Calculated properties

When Co5Pd3 in Pm ((100) in-plane biaxial strain of -0.5%) is calculated with GGA-PBEsol, the lattice constant a is 4.522 Å, the lattice constant b is 2.588 Å, the lattice constant c is 8.259 Å, the density is 10.55 g/cm³, the mean distance to the nearest neighbour is 2.458 Å and the shortest distance from Pd to its first shell of neighbours is 2.516 Å.